Calculated properties

We ran r2SCAN meta-GGA on orthorhombic Y$_{2}$MgNi$_{2}$ [Cmmm] and found that its bulk elastic modulus is 66 GPa.

When tetragonal HfTiCoIn [P4mm] is calculated with r2SCAN meta-GGA, the bulk elastic modulus is 123 GPa.